Compound	Symmetry	System	Method	Remark	Result
tetragonal MoSi₂	I4/mmm	Cr diffusing interstitially	PBEsol on r²SCAN geometries	not checked against measurements; may not be converged with the cell's size	solution energy at the highest saddle (against bulk Cr) 6.89 eV
TiB2	P6/mmm	Sn migration by the interstitial mechanism	PBEsol on r²SCAN geometries	not checked against measurements; may not be converged with the cell's size; a lower path may be missing	solution energy at the highest saddle (against bulk Sn) 17.26 eV
hexagonal Zr	P6₃/mmc	Fe diffusing interstitially	PBEsol on r²SCAN geometries	not checked against measurements	solution energy at the highest saddle (against bulk Fe) 1.16 eV
hexagonal Hf	P6₃/mmc	Be diffusing interstitially	optB86b-vdW on r²SCAN geometries	not checked against measurements	solution energy at the highest saddle (against bulk Be) 2.65 eV
hexagonal ZrB₂	P6/mmm	Ir diffusing interstitially	RPBE on r²SCAN geometries	not checked against measurements; may not be converged with the cell's size	solution energy at the highest saddle (against bulk Ir) 10.99 eV